Computed values

Cu₃AgAl₄O₈ (R3̄m) was studied in HSE, where its calculated smallest direct gap equals 3.274 eV, its shear modulus (Hill average) equals 77.48 GPa, its Young's modulus (Hill average) equals 203.2 GPa, its elastic constant C11 equals 308.6 GPa, its elastic constant C12 equals 81.80 GPa and its elastic constant C13 equals 81.41 GPa.
YbTaO₄ (I4₁/amd) was studied in PET-OMat-S (machine-learned potential), where its elastic constant C11 equals 238.9 GPa, its elastic constant C12 equals 81.38 GPa, its elastic constant C13 equals 85.12 GPa, its elastic constant C33 equals 242.6 GPa and its elastic constant C44 equals -2.24 GPa.
CdPb4SeTe4 (Imm2) was studied in GGA-PBEsol, where its calculated smallest direct gap equals 0.808 eV.
Within HSE, VCu₃ (P6₃/mmc) (remark: not the ground state) is found to have a net moment of 0.76 μB/atom.
Within HSE, Cu4Zn2SiGeS8 (C2) (+2% uniaxial strain along [010]) is found to have a calculated band gap of 2.34 eV.
Within r²SCAN, BaSr2Ti3O9 (P-3m1) (+0.8% uniaxial strain along [11-20]) is found to have a mean electron mass of 0.62 m_e.
TaRuCo₂ (P4/mmm) (uniaxial strain ε = +2.4% along [100]) was studied in PET-OMAD-S (machine-learned potential), where its energy relative to the unstrained cell equals 4.938 meV/atom and its uniaxial stress, positive in tension equals 5.255 GPa.
BaMgAsH (P4/nmm) was studied in HSE, where its elastic constant C33 equals 45.61 GPa, its elastic constant C44 equals 28.13 GPa, its Poisson's ratio (Hill average) equals 0.220, its longitudinal speed of sound in a polycrystal equals 4.169 km/s, its transverse speed of sound in a polycrystal equals 2.497 km/s and its elastic Debye temperature equals 289.1 K.
Within HSE, InMgSb (R3m) is found to have a density of states within about 0.2 eV of the Fermi level of 0.301 states/eV per atom.
Within SOGGA, Cs₂LiCrH₆ (P3̄m1) (alternating spin-up and spin-down (0001) planes) is found to have a volume of 16.1 Å³/atom.
Ir₇Pt (Fmm2) (uniaxial strain ε = +3% along [001]) was studied in optB88-vdW, where its density of states within about 0.2 eV of the Fermi level equals 1.363 states/eV per atom.
Fe2Pt2Ni3 (Cmmm) was studied in PET-OMat-S (machine-learned potential), where its volume equals 12.3 Å³/atom.